Computed values

- Ir(111)/Pca2_1-Hf0.5Zr0.5O2(111)/Ir(111) junction in short circuit, 6 cation planes thick, ordered alloy, fcc Ir strained to fit the film, abrupt single-domain model, polarization counted from cubic fluorite, with 1/2 O added and 1/2 H added for each outermost cation at its top interface, polarized away from the top interface, at the interface that the polarization points away from: r²SCAN+rVV10 (remark: not checked against measurements) out-of-plane separation Δz between the film's outermost cations and the electrode's terminating plane 3.60 angstrom, Δz_buckling (first electrode layer) 0.16 angstrom, Bader charge summed over the near half of the electrode, per interface area 2.80 e/nm², average net charge on the film's outermost hydrogen atoms from Bader analysis 0.64 e, average net charge on the film's outermost oxygen atoms from Bader analysis -1.22 e, maximum height of the film's H atoms above its outermost cation plane 1.55 angstrom
- a shorted capacitor of tetragonal (P4mm) PbTiO3 (001) between NbO2-ended SrNbO3(001) electrodes, 17 cation planes thick, ending in PbO, cubic perovskite SrNbO3 strained to fit the film, started as one domain, polarity named as it started, at the interface that the polarization points away from: r²SCAN+rVV10 (remark: not checked against measurements; the film split into two opposed domains, so its polarization and field are only means; the relaxation didn't fully converge) out-of-plane separation Δz between the film's outermost cations and the electrode's terminating plane 2.67 angstrom, Δz_buckling (first electrode layer) 0.30 angstrom, Bader charge summed over the near half of the electrode, per interface area 3.02 e/nm², average net charge on the film's outermost oxygen atoms from Bader analysis -1.22 e, maximum height of the film's O atoms above its outermost cation plane 0.60 angstrom
- a shorted capacitor of polar (Pca21) HfO2 (001) between W(110) electrodes, 8 cation planes thick, bcc W strained to fit the film, abrupt single-domain model, polarization counted from cubic fluorite, with 1 O added for each outermost cation at its top interface, polarized away from the top interface, at the interface that the polarization points away from: r²SCAN+rVV10 (remark: not checked against measurements) out-of-plane separation Δz between the film's outermost cations and the electrode's terminating plane 3.13 angstrom, Δz_buckling (first electrode layer) 0.31 angstrom, Bader charge summed over the near half of the electrode, per interface area 10.06 e/nm², average net charge on the film's outermost oxygen atoms from Bader analysis -1.18 e, maximum height of the film's O atoms above its outermost cation plane 1.87 angstrom
- ferroelectric Pca2_1 HfO2(001) film sandwiched between Ti-terminated TiN(111) electrodes under short-circuit conditions, 8 cation planes thick, rock-salt TiN strained to fit the film, abrupt single-domain model, polarization counted from cubic fluorite, with 1 O removed for each outermost cation at its top interface, polarized away from the top interface, at the interface that the polarization points toward: r²SCAN+rVV10 (remark: not checked against measurements) out-of-plane separation Δz between the film's outermost cations and the electrode's terminating plane 2.60 angstrom, Δz_buckling (first electrode layer) 0.24 angstrom, Bader charge summed over the near half of the electrode, per interface area 4.00 e/nm², average net charge on the film's outermost oxygen atoms from Bader analysis -1.34 e, maximum height of the film's O atoms above its outermost cation plane 1.39 angstrom
- a shorted capacitor of wurtzite Al0.67Sc0.33N (0001) between Mo(110) electrodes, 8 cation planes thick, ordered alloy with zigzag chains of the rarer cation, bcc Mo strained to fit the film, abrupt single-domain model, with W in place of the metal of the electrode's first plane at its top interface, polarized toward the top interface, at the interface that the polarization points away from: r²SCAN+rVV10 (remark: not checked against measurements) out-of-plane separation Δz between the film's outermost cations and the electrode's terminating plane 2.55 angstrom, Δz_buckling (first electrode layer) 0.29 angstrom, Bader charge summed over the near half of the electrode, per interface area 3.37 e/nm², average net charge on the film's outermost nitrogen atoms from Bader analysis -2.01 e, maximum height of the film's N atoms above its outermost cation plane 0.86 angstrom
- metal-ferroelectric-metal stack of (001)-oriented Pca2_1 Hf0.5Zr0.5O2 and Si-terminated CoSi2(001) at zero bias, 8 cation planes thick, ordered alloy, fluorite-type CoSi2 strained to fit the film, abrupt single-domain model, polarization counted from cubic fluorite, with 1/2 O added and 1/2 H added for each outermost cation at its top interface, polarized away from the top interface, at the interface that the polarization points toward: r²SCAN+rVV10 (remark: not checked against measurements; the electrode is strained by up to 5.1%; an electrode reconstructed) out-of-plane separation Δz between the film's outermost cations and the electrode's terminating plane 2.34 angstrom, Δz_buckling (first electrode layer) 0.08 angstrom, Bader charge summed over the near half of the electrode, per interface area 2.04 e/nm², average net charge on the film's outermost oxygen atoms from Bader analysis -1.49 e, maximum height of the film's O atoms above its outermost cation plane 0.66 angstrom
- a shorted capacitor of tetragonal (P4mm) PbZr0.5Ti0.5O3 (001) between Rh-ended RhAl(001) electrodes, 16 cation planes thick, ending in (Zr,Ti)O2 below and PbO above, ordered alloy, CsCl-type RhAl strained to fit the film, abrupt single-domain model, polarized away from the top interface, at the interface that the polarization points away from: r²SCAN+rVV10 (remark: not checked against measurements; the electrode is strained by up to 5.2%) out-of-plane separation Δz between the film's outermost cations and the electrode's terminating plane 2.54 angstrom, Δz_buckling (first electrode layer) 0.16 angstrom, Bader charge summed over the near half of the electrode, per interface area 1.21 e/nm², average net charge on the film's outermost oxygen atoms from Bader analysis -1.14 e, maximum height of the film's O atoms above its outermost cation plane 0.52 angstrom
- MFM capacitor at V = 0 (film: Pca21 ZrO2 (001), both electrodes: W (110)), 8 cation planes thick, bcc W strained to fit the film, abrupt single-domain model, polarization counted from cubic fluorite, with 1 O removed for each outermost cation at its top interface, polarized toward the top interface, at the interface that the polarization points away from: r²SCAN+rVV10 (remark: not checked against measurements) out-of-plane separation Δz between the film's outermost cations and the electrode's terminating plane 2.74 angstrom, Δz_buckling (first electrode layer) 0.24 angstrom, Bader charge summed over the near half of the electrode, per interface area 2.75 e/nm², average net charge on the film's outermost oxygen atoms from Bader analysis -1.26 e, maximum height of the film's O atoms above its outermost cation plane 1.33 angstrom